Calculated properties

Crystal & Symmetry & Method & Remark & E$_{f}$ [eV/atom] \\
\hline
GaPtTi & P6$_{3}$/mmc, no. 194 & hybrid DFT (HSE06) & doubtful: it includes the strain energy of another functional's geometry & -0.55 \\